Simulation summary

Crystal & Case & Functional & Remark & Energy of the substitutional F above the most stable state of F there [eV] & Energy of the interstitial F above the most stable state of F there [eV] \\
\hline
interfacial diffusion of F at the Ir(111)/TaN(0001) coincidence interface with Ta-terminated WC-type TaN & 16:13 heterointerface supercell, azimuthal angle 13.9°, misfit strain of 2.7% and 2.7% accommodated in TaN & RPBE & the same calculation in r2SCAN missed its lab check; an idealized interface & 1.45 & 0.00 \\